Computed values

With r2SCAN with HSE06 band edges, we obtain for ErBi on AlN(0001) (remark: this method failed its lab check; 4f levels left out) a φ_Bn of 2.21 eV and a φ_Bp of 3.40 eV.